{"formula": "ZrOsAs", "sg": "P31m", "xc": "LDA", "remark": "doubtful: the cell's symmetry or starting geometry may have kept it from a lower structure", "density of states within about 0.4 eV of the Fermi energy [states/eV per atom]": 0.495}